LDA gives ordered K₀.₅Na₀.₅TcCl₆ [R3̄m] a density of states within about 0.4 eV of the Fermi level of 0.850 states/eV per atom.

HSE06 predicts that the (010) surface plane of ScBiS₂ [C2/c] (9.1 Å film) has a calculated band gap of 0.00 eV.

revPBE0 gives a Se substitutional on O (SeO) in alpha-cristobalite GeO₂ [P4₁2₁2] (1 in 16) a calculated widest gap near the Fermi level of 4.491 eV and a calculated gap between filled and empty levels of 4.491 eV. As measured, undoped GeO2 (rutile, P42/mnm) has an optical gap of 5.35 eV (direct-allowed transition).

r2SCAN predicts that a Li substitutional on Mn (LiMn) in MnFe₄Co₃ [R3̄m] (1 in 4) has a lattice constant a of 8.030 Å, a lattice constant c of 4.938 Å, a mean distance from the doped site to its 8 nearest neighbours of 2.452 Å and a change in volume per atom of -0.387 %.

PBEsol gives Cs₄Cl₃F [Pm3̄m] a mean electronic relative permittivity of 2.451, a long-wavelength refractive index (mean over directions) of 1.565 and a birefringence (extraordinary less ordinary index) of 0.000.

WC predicts that the (101̄0) surface plane of InSbTe₂ [R3̄m] (6.4 Å film) (remark: doubtful: the gap is so narrow that the bands may be crossed or inverted) has a calculated band gap of 0.14 eV.

PBEsol+DMFT predicts that a neutral Fe vacancy defect (VFe) in BaFeSi₃ [I4mm] (25-atom cell) has a largest lasting moment of a d shell in the paramagnet of 0.324 μB and a largest instantaneous moment of a d shell of 1.688 μB.

HSE06 gives a neutral Rh vacancy defect (VRh) (14-fold site) in HfRh₃Ge₂ [P6₃/mmc] (36-atom cell, from the pure elements) (remark: doubtful: it includes the strain energy of another functional's geometry) a formation energy of 2.60 eV.